Within TASK, a slab model of the (010) surface of Au4AgSn (about 13 Å thick (on the ordered crystal's own axes)) (remark: doubtful) is found to have an electronic density of states near the Fermi level (within about 0.2 eV) of 0.222 states/eV per atom.